Computed values

Be4TeO3 in P-43m; r2SCAN; formation energy -1.58 eV/atom
Mo$_{3}$PdSe$_{8}$ in R$\bar{3}$, No. 148; MACE-MPA-0 (machine-learned potential); formation energy -0.25 eV/atom